Computed values

Formula, Symmetry, Case, Functional, Result
LuYTa2O8, C2, -, MACE-MPA-0 (machine-learned potential), volume 12.3 Å³ per atom
AlTi6SiC4, "P-6m2, No. 187", +2% biaxial strain parallel to (0001), r2SCAN, out-of-plane strain ε⊥ for the (0001) orientation -0.983 %
Ru3Mn2Si3, "Pbam, No. 55", -, PBE, "calculated Eg sampled on the k-grid (possibly larger than the full-zone gap, set to 0 when less than 0.1 eV) 0.00 eV"
ZnMg2O3, "P-3m1, No. 164", "(0001) plane strained biaxially by +2.4%, remaining dimensions unchanged", rigid-ion Morse (force field), energy difference ΔE with respect to the unstrained lattice 13.32 meV atom⁻¹; mean biaxial stress (tension positive) 8.953 GPa